Simulation summary

At the r2SCAN on HSE06 geometries level, interstitial Ni (Ni(i)) in wurtzite gallium nitride (charge +2, spin 1, about C3v symmetry, nucleus: N with 4 Ga at 1.99 to 2.01 Å and 1 Ni at 2.32 Å, 2.32 Å from the atom with the most spin, mean of 3 alike) shows a quadrupole coupling eQVzz/h of ¹⁴N of -0.81 MHz and a net spin on the atom (in its Voronoi cell) of 0.078 electrons.

According to PBEsol on HSE06 geometries, a Cr substitutional on Si (Cr(Si)) in β-silicon nitride (charge -2, spin 2, about Cs symmetry, nucleus: N with 2 Si at 1.65 to 1.66 Å and 1 Cr at 1.94 Å, 1.94 Å from the atom with the most spin) (remark: the sign means little, as η is near 1) has a quadrupole coupling eQVzz/h of ¹⁴N of 1.08 MHz.

At the r2SCAN on HSE06 geometries level, an oxygen divacancy (v(O)–v(O)) in sinoite (disilicon dinitride oxide) (charge -1, spin 1/2, about Cs symmetry, nucleus: N with 3 Si at 1.72 to 1.76 Å, 1.76 Å from the atom with the most spin, mean of 2 alike) shows a quadrupole coupling eQVzz/h of ¹⁴N of -2.07 MHz and a net spin on the atom (in its Voronoi cell) of 0.029 electrons.

At the r2SCAN on HSE06 geometries level, a N substitutional on O (N(O)) in anatase titanium dioxide (I41/amd, #141) (charge 0, spin 1/2, about C2v symmetry, nucleus: N with 3 Ti at 1.98 to 2.07 Å, part of the defect and with the most spin) (remark: this charge is never the stable one) shows a quadrupole coupling eQVzz/h of ¹⁴N of 5.75 MHz and a net spin on the atom (in its Voronoi cell) of 0.811 electrons.

According to r2SCAN on HSE06 geometries, Ge on N's site in wurtzite AlN (P63mc) (charge +1, spin 1, about Cs symmetry, nucleus: N with 4 Al at 1.86 to 1.90 Å, 3.05 Å from the atom with the most spin, mean of 2 alike) has a quadrupole coupling eQVzz/h of ¹⁴N of 0.29 MHz and a net spin on the atom (in its Voronoi cell) of 0.091 electrons.

At the r2SCAN on HSE06 geometries level, interstitial B in BN (F-43m) (charge 0, spin 1/2, about C2v symmetry, nucleus: N with 3 B at 1.28 to 1.43 Å, with the most spin) shows a quadrupole coupling eQVzz/h of ¹⁴N of -2.53 MHz and a net spin on the atom (in its Voronoi cell) of 0.467 electrons.

At the r2SCAN on HSE06 geometries level, a N substitutional on O (N(O)) in hafnium oxide (Pca21, #29) (charge 0, spin 1/2, on the O site with 3 Hf at a mean 2.10 Å, about C1 symmetry, nucleus: N with 3 Hf at 2.10 to 2.18 Å, part of the defect and with the most spin) (remark: the electron may be partly the host's own) shows a quadrupole coupling eQVzz/h of ¹⁴N of 5.97 MHz and a net spin on the atom (in its Voronoi cell) of 0.823 electrons.